Simulation summary

a-HfO$_{2}$ (6.7 OH/nm²), reaction O-H* + Hf(NMe2)4 → O-Hf(NMe2)3* + HNMe2 (Hf(NMe2)4 = tetrakis(dimethylamido)hafnium) at a full inhibitor layer of pinacolborane (bound by HBpin + H* → BC6H12O2* + H2; 3.3 per nm²), less one molecule per cell,, supercell area 1.19 nm², p$_{gas}$ = 10 Pa; transition-state theory on optB88-vdW//r2SCAN+rVV10 (remark: not checked against measurements; a surface atom is drawn up, over an unknown barrier; an unconfirmed saddle; one patch of a glass that a learned potential made; with estimated vibrations); log10 of the forward rate constant from the adsorbed state (s⁻¹) at 250 °C -17.0
(101) surface of α-cristobalite SiO$_{2}$ with 4.9 single Si-OH groups per nm², reaction O-[C3H9Si]* + MoCl5 → O-MoCl4* + [C3H9Si]Cl at a full inhibitor layer of (dimethylamino)trimethylsilane (bound by SiMe3(NMe2) + H* → SiC3H9* + C2H7N; 2.5 per nm²), less one molecule per cell,, 1.63 nm² supercell; r2SCAN+rVV10 (remark: an unconfirmed saddle); length of the reacting Si–Cl bond in the transition-state structure 3.08 angstrom; length of the reacting Mo–O bond in the transition-state structure 2.08 angstrom; length of the reacting Si–O bond in the transition-state structure 2.32 angstrom; length of the reacting Mo–Cl bond in the transition-state structure 2.34 angstrom